Simulation summary

optB88-vdW//r2SCAN+rVV10 gives the reaction O-[C3H9Si]* + Ru(EtCp)2 → O-Ru(EtCp)* + [C3H9Si]EtCp (Ru(EtCp)2 = bis(ethylcyclopentadienyl)ruthenium) at a full inhibitor layer of (diethylamino)trimethylsilane (bound by SiMe3(NEt2) + H* → SiC3H9* + C4H11N; 2.8 per nm²) on amorphous SiO$_{2}$ surface with an OH density of 4.1 nm⁻² (1.45 nm² cell) (remark: not checked against measurements; a structure isn't fully relaxed; from a constrained structure, not a true saddle; one patch of a glass that a learned potential made; the slab has a lower form) an energy of the transition state with respect to the separated reactants of 2.03 eV and a transition-state energy relative to the adsorbed state of 2.89 eV.